Simulation summary

- Pt1 Ta4 (space group Fmmm): r2SCAN+rVV10 volume 17.4 Å³/atom
- ordered Sn0.125Ge0.25Si0.625 (space group Pmm2), -1.2% biaxial strain parallel to (100): PET-OMat-S (machine-learned potential) volume 22.5 Å³/atom